compound  space group  method  remark  result
ZnAlSbTe  R3m  AFQMC on cohesion (with the RPA's size correction)  -  cohesive energy by AFQMC 2.98 eV per atom; share of the cohesive energy that comes from correlation 46.5 %
Th2Zn17-type Sm₂Fe₁₅Al₂  -  r2SCAN  -  bulk modulus 122 GPa
AsSe2  C2  HSE06  -  theoretical band gap 1.77 eV
K₂Ag₂HfTe₄(010) surface  C222  r2SCAN+rVV10  may be polar  surface energy 0.69 J/m²
AgPtO2  P2/m  AFQMC on cohesion (with the RPA's size correction)  -  cohesive energy by AFQMC 3.97 eV per atom; share of the cohesive energy that comes from correlation 64 %
RbCu₂S₃  Cmcm  r2SCANh  -  theoretical band gap 0.00 eV
CuCrO₄  Cmcm  r2SCAN+U  -  largest atomic moment 0.72 μB; magnetisation 0.00 T; lead of parallel spins over the best other order -3 meV per magnetic atom
Ti₂MoAu  Fm-3m  r2SCAN  -  volume 16.0 Å³ per atom
MgMnGe  P4/nmm  PBEsol+DMFT at 600 K with a fixed double counting  -  magnetic ions' share of the states at the poorer edge of the gap by DMFT, taken as 0 if there is no gap or a wide band sets it 0.00 %; mean lasting moment of the Mn atoms by DMFT 2.99 μB
Y₃ONS₂  C2/m  diffusion Monte Carlo on cohesion (with LDA's fixed nodes)  -  cohesive energy by diffusion Monte Carlo 6.50 eV per atom
ThSc₂(01-15) surface  R-3m  r2SCAN  -  surface energy 1.22 J/m²
Pr₃OsSi(010) surface  Fmmm  r2SCAN  -  surface energy 0.78 J/m²